Q: What does LAK on r2SCAN geometries give for an O atom (bonded to 1 Ga and 3 Zn; 3.13 Å from the defect) at interstitial H (charge -1; as a hydroxyl; nearest metals Ga at 2.2 Å, Zn at 2.4 Å, In at 2.7 Å, Ga at 2.8 Å and Zn at 2.9 Å) in amorphous InGaZnO4 of low density (5.53 g/cm³) (remark: such values missed their lab check; a learned potential made the glass; metals trap two of the electrons, and in HSE06 such forms are almost never as stable as charge +1; includes a lasting rearrangement of the glass; the sign means little, as η is near 1)?
A: The electric quadrupole coupling constant C_Q of the O-17 nucleus is 2.48 MHz.

Q: What does r2SCAN give for an O atom (bonded to 3 In; 3.32 Å from the defect) at an O vacancy holding one H (charge +1; as H on metal; the missing O was bonded to 2 In and 2 Zn; nearest metals Zn at 2.0 Å, In at 2.2 Å, In at 2.2 Å, Zn at 2.5 Å and Zn at 3.5 Å) in amorphous InGaZnO_x (In/Ga/Zn molar ratio 2/1/1) (remark: such values missed their lab check; a learned potential made the glass)?
A: The electric quadrupole coupling constant C_Q of the O-17 nucleus is 4.33 MHz and the quadrupolar asymmetry parameter η_Q is 0.45.

Task: estimate the r2SCAN result for an O atom (bonded to 2 In and 1 Zn at 1.93 to 2.15 Å) in amorphous InGaZnO_x (In/Ga/Zn molar ratio 10/1/1) (no defects, quench #3) (remark: such values missed their lab check; a learned potential made the glass).
Answer: electric quadrupole coupling constant C_Q of the O-17 nucleus 3.42 MHz and quadrupolar asymmetry parameter η_Q 0.58

Task: estimate the LAK on r2SCAN geometries result for an O atom (bonded to 1 In and 3 Zn; 2.54 Å from the defect) at interstitial H (charge -1; as a hydroxyl; nearest metals Zn at 2.2 Å, Zn at 2.3 Å, Zn at 2.4 Å, Zn at 2.6 Å and In at 2.8 Å) in amorphous indium zinc oxide with an atomic In:Zn ratio of 1:3 (remark: such values missed their lab check; a learned potential made the glass; it may ionize in a larger cell; metals trap two of the electrons, and in HSE06 such forms are almost never as stable as charge +1).
Answer: electric quadrupole coupling constant C_Q of the O-17 nucleus 2.62 MHz

Task: estimate the r2SCAN result for an O atom (bonded to 3 Ga; 3.28 Å from the defect) at interstitial H (charge -1; as H on metal; nearest metals Ga at 1.6 Å, In at 2.5 Å, Ga at 3.0 Å, Ga at 3.2 Å and Ga at 3.5 Å) in amorphous indium gallium oxide with an atomic In:Ga ratio of 1:5 (remark: such values missed their lab check; a learned potential made the glass; usually not the lowest form at this charge).
Answer: electric quadrupole coupling constant C_Q of the O-17 nucleus 4.81 MHz and quadrupolar asymmetry parameter η_Q 0.13

Task: estimate the r2SCAN result for an O atom (bonded to 1 Ga and 2 Zn at 1.83 to 1.92 Å) in amorphous InGaZnO_x (In/Ga/Zn molar ratio 4/2/3) (no defects, quench #6) (remark: such values missed their lab check; a learned potential made the glass).
Answer: electric quadrupole coupling constant C_Q of the O-17 nucleus 3.58 MHz and quadrupolar asymmetry parameter η_Q 0.38

Task: estimate the LAK on r2SCAN geometries result for an O atom (bonded to 3 Ga; 3.04 Å from the defect) at an O vacancy holding two H (charge +2; as one H on metal and a hydroxyl; the missing O was bonded to 3 Ga; nearest metals Ga at 1.8 Å, Ga at 1.8 Å, Ga at 2.6 Å, Ga at 3.1 Å and Ga at 3.5 Å) in amorphous Ga2O3 (remark: such values missed their lab check; a learned potential made the glass).
Answer: electric quadrupole coupling constant C_Q of the O-17 nucleus 5.86 MHz

Task: estimate the r2SCAN result for an O atom (bonded to 2 In and 2 Zn; 2.68 Å from the defect) at an O vacancy holding two H (charge +2; as one H on metal and a hydroxyl; the missing O was bonded to 3 In; nearest metals In at 2.0 Å, In at 2.3 Å, In at 2.6 Å, In at 2.9 Å and In at 3.3 Å) in amorphous InGaZnO_x (In/Ga/Zn molar ratio 5/1/6) (remark: such values missed their lab check; a learned potential made the glass).
Answer: electric quadrupole coupling constant C_Q of the O-17 nucleus -1.13 MHz and quadrupolar asymmetry parameter η_Q 0.80

Task: estimate the HSE06 on r2SCAN geometries result for an O atom (bonded to 4 Zn; 2.97 Å from the defect) at an O vacancy holding one H (charge -1; as H on metal; the missing O was bonded to 4 Zn; nearest metals Zn at 1.8 Å, Zn at 1.9 Å, Zn at 2.4 Å, Zn at 2.6 Å and Zn at 3.2 Å) in amorphous indium zinc oxide with an atomic In:Zn ratio of 1:5 (remark: such values missed their lab check; a learned potential made the glass; it may ionize in a larger cell; metals trap two of the electrons, and in HSE06 such forms are almost never as stable as charge +1; the sign means little, as η is near 1).
Answer: electric quadrupole coupling constant C_Q of the O-17 nucleus 2.19 MHz

Q: What does HSE06 on r2SCAN geometries give for an O atom (bonded to 3 In and 1 Ga; 3.53 Å from the defect) at an O vacancy holding one H (charge +1; as H on metal; the missing O was bonded to 1 In and 2 Ga; nearest metals Ga at 1.7 Å, In at 2.2 Å, Ga at 2.8 Å, In at 3.4 Å and Ga at 3.6 Å) in amorphous indium gallium oxide with an atomic In:Ga ratio of 1:1 (remark: such values missed their lab check; a learned potential made the glass; includes a lasting rearrangement of the glass)?
A: The electric quadrupole coupling constant C_Q of the O-17 nucleus is -2.47 MHz.

Task: estimate the r2SCAN with semicore states result for an O atom (bonded to 2 In and 2 Zn at 1.96 to 2.20 Å) in amorphous indium zinc oxide with an atomic In:Zn ratio of 1:2 (no defects, quench #2) (remark: such values missed their lab check; a learned potential made the glass).
Answer: electric quadrupole coupling constant C_Q of the O-17 nucleus 1.76 MHz

Task: estimate the r2SCAN result for an O atom (bonded to 2 In and 1 Ga; 2.79 Å from the defect) at interstitial H (charge -1; as H on metal; nearest metals Ga at 1.6 Å, Ga at 2.4 Å, Ga at 2.7 Å, Ga at 2.8 Å and Zn at 3.4 Å) in amorphous In-Ga-Zn oxide (In:Ga:Zn = 1:2:1) (remark: such values missed their lab check; a learned potential made the glass; usually not the lowest form at this charge).
Answer: electric quadrupole coupling constant C_Q of the O-17 nucleus 5.59 MHz and quadrupolar asymmetry parameter η_Q 0.89